Calculated properties

Q: What does LAK on r2SCAN geometries give for an H atom (neighbours Ga at 1.53 Å (which has 3 O); nearest O at 2.36 and 2.53 Å) at an O vacancy holding one H (charge -1; as H on metal; the missing O was bonded to 2 In and 1 Ga; nearest metals In at 1.6 Å, In at 2.0 Å, In at 2.9 Å, In at 3.5 Å and Ga at 3.5 Å) in amorphous InGaZnO4 of low density (5.24 g/cm³) (remark: such values missed their lab check, which had only other elements; a learned potential made the glass; metals trap two of the electrons, and in HSE06 such forms are almost never as stable as charge +1)?
A: The ²H quadrupolar coupling constant (C_Q) is 0.090 MHz and the asymmetry ηQ of the quadrupole coupling tensor is 0.10.